| compound | symmetry | method | result |
|---|---|---|---|
| Ti2V4C3P3 | C2/c | r²SCAN | average Bader charge of Ti 1.61 e; average Bader charge of V 1.40 e; average Bader charge of C -1.79 e; average Bader charge of P -1.15 e |
| hexagonal Mg₃Ga₄Ge₂ | P6̄2m | r²SCAN | average Bader charge of Mg 1.57 e; average Bader charge of Ga -0.36 e; average Bader charge of Ge -1.64 e |
| monoclinic ScHf₃V₈ | Cm | r²SCAN | average Bader charge of Sc 1.43 e; average Bader charge of Hf 0.93 e; average Bader charge of V -0.53 e |
| La2CoCuN | P4/mmm | r²SCAN | average Bader charge of La 1.40 e; average Bader charge of Co -0.06 e; average Bader charge of Cu -1.15 e; average Bader charge of N -1.60 e |
| Rb2U3WO12 | C2/m | r²SCAN+U | average Bader charge of Rb 0.93 e; average Bader charge of U 2.95 e; average Bader charge of W 3.27 e; average Bader charge of O -1.17 e |
| orthorhombic CaPdBi₂ | Cmcm | r²SCAN+rVV10 | average Bader charge of Ca 1.39 e; average Bader charge of Pd -0.70 e; average Bader charge of Bi -0.35 e |
| KBaInAs2 | C2/m | r²SCAN+rVV10 | average Bader charge of K 0.75 e; average Bader charge of Ba 1.30 e; average Bader charge of In 0.66 e; average Bader charge of As -1.35 e |
| Co3Ni | P-6m2 | r²SCAN | average Bader charge of Co 0.04 e; average Bader charge of Ni -0.11 e |
| rhombohedral BaSrPtSi | R3m | r²SCAN+rVV10 | average Bader charge of Ba 0.95 e; average Bader charge of Sr 0.90 e; average Bader charge of Pt -1.69 e; average Bader charge of Si -0.16 e |
| hexagonal La₆PtSb₂ | P6̄2m | r²SCAN+rVV10 | average Bader charge of La 0.97 e; average Bader charge of Pt -2.24 e; average Bader charge of Sb -1.80 e |
| monoclinic C₁₂H₁₂N₂O₄ | Cc | r²SCAN+rVV10 | average Bader charge of C 0.42 e; average Bader charge of H 0.21 e; average Bader charge of O -1.22 e; average Bader charge of N -1.33 e |
| orthorhombic Zr₃Ni₆P₅ | Pmmn | r²SCAN | average Bader charge of Zr 1.73 e; average Bader charge of Ni -0.11 e; average Bader charge of P -0.91 e |
| monoclinic Ba₂PtRhO₆ | C2/m | r²SCAN | average Bader charge of Ba 1.62 e; average Bader charge of Pt 1.54 e; average Bader charge of Rh 1.49 e; average Bader charge of O -1.05 e |
| NbPo2 | R3m | r²SCAN+rVV10 | average Bader charge of Nb 1.06 e; average Bader charge of Po -0.53 e |
| LaCuOSe | P4/nmm | r²SCAN | average Bader charge of La 2.03 e; average Bader charge of Cu 0.35 e; average Bader charge of O -1.34 e; average Bader charge of Se -1.04 e |
| monoclinic Na₂Ca₃Br₈ | C2/m | r²SCAN+rVV10 | average Bader charge of Na 0.88 e; average Bader charge of Ca 1.56 e; average Bader charge of Br -0.80 e |